A Cl atom (in ClGa; bonded to Ga) of reacted GaCl3 (split into ClGa (on Ru) and 2 × Cl (on Ru)) on Ru(0001), with a quarter layer of O in hcp hollows (2×2) (coverage 0.99 per nm²) was studied in r2SCAN+rVV10 (remark: other products may be lower), where its chlorine–gallium bond length equals 2.11 Å and its z − z(top heavy atom of the adsorbate-free surface) equals 2.9 Å.